Computed values

[r²SCAN] trigonal Ba2NiPt2 (space group P-3m1, no. 164): bulk modulus K = 25 GPa
[r²SCAN] HfGe2 (space group Cmcm): bulk modulus K = 121 GPa
[r2SCAN+rVV10] W2Tc2O13 (space group P-1): bulk modulus K = 44 GPa
[r²SCAN] monoclinic FeRuSi2 (space group P2_1, no. 4): bulk modulus K = 202 GPa
[r²SCAN] orthorhombic Zn(OH)F (space group Pnma, no. 62): bulk modulus K = 94 GPa
[r²SCAN] WRe2Ni9 (space group P63/mmc): bulk modulus K = 265 GPa
[r²SCAN] monoclinic ZnInGaON2 (space group Cc, no. 9): bulk modulus K = 154 GPa
[r²SCAN] BiRh2Te3 (space group P21): bulk modulus K = 101 GPa
[r²SCAN] monoclinic PdAuSb3 (space group Pm, no. 6): bulk modulus K = 64 GPa
[r²SCAN] trigonal Li2Be7Nb2O11 (space group P3m1, no. 156): bulk modulus K = 195 GPa
[r²SCAN] GaAlO3 (space group R-3): bulk modulus K = 245 GPa
[r²SCAN] Pt4Sn5 (space group P63/mmc): bulk modulus K = 130 GPa
[r²SCAN] orthorhombic HfReN3 (space group Cmcm, no. 63): bulk modulus K = 319 GPa
[r²SCAN] LiPtRhO4 (space group P4122): bulk modulus K = 122 GPa
[r²SCAN] Na2CdSiSe4 (space group Pc): bulk modulus K = 30 GPa
[GGA-PBEsol] Ti8C3N4 (space group R-3m): bulk modulus K = 258 GPa
[r2SCAN+U] alpha-NiMoO4: bulk modulus K = 138 GPa
[r²SCAN] monoclinic LiAlSnSiN4 (space group Pc, no. 7): bulk modulus K = 156 GPa
[r²SCAN] hexagonal NaHg2 (space group P6/mmm, no. 191): bulk modulus K = 29 GPa
[r²SCAN] tetragonal Sr4As2S (space group I-42d, no. 122): bulk modulus K = 39 GPa
[r²SCAN] triclinic Ba7Ru8O32 (space group P1, no. 1): bulk modulus K = 39 GPa
[r²SCAN] trigonal YZrRe2Os2 (space group P3m1, no. 156): bulk modulus K = 242 GPa
[r²SCAN] orthorhombic Ga3AlN4 (space group Pmn2_1, no. 31): bulk modulus K = 201 GPa
[r2SCAN+rVV10] trigonal Ga11AlO18 (space group P3, no. 143): bulk modulus K = 241 GPa